Simulation summary

With r2SCAN+rVV10, we obtain for TlAl2AsO6 in P-3 an enthalpy of formation of -2.22 eV per atom. With HSE06 hybrid DFT, we obtain for NaLaTi2O6 in #121 a calculated smallest direct band-gap energy Eg,dir of 3.61 eV and a density ρ of 5.15 g/cm³. With HSEsol, we obtain for BaTiSe3 in P63mc an atomic volume of 25.4 Å³/atom. With r2SCAN+rVV10, we obtain for LiZnAs in #186 a net magnetic moment μ of 0.00 μB per atom. With GGA-PBE, we obtain for Lu2ZrRh3 in P-3m1 a net magnetic moment μ of 0.00 μB per atom. Calculations on MgMnNiAl in #216 with r2SCAN meta-GGA yield an enthalpy of formation of -0.19 eV per atom. Calculations on Cs4CaSb2 in #166 with GGA-PBE yield a net magnetic moment μ of 0.00 μB per atom. Calculations on Cs2AgAlC6 in #38 with GW (G₀W₀@r2SCAN) yield a calculated bandgap of 4.92 eV.